Simulation summary

At the HSE06 level, a Si dangling bond (backed by two O and one Si) with added NH2 near the interface of SiO2 on Si(110) (1.4 Å into the amorphous SiO2 from interface 1) (remark: one site in one model; shallow levels aren't counted; a lower structure may be missing) shows a stable charge q for E_V ≤ E_F ≤ E_C of Si of 0.00 e.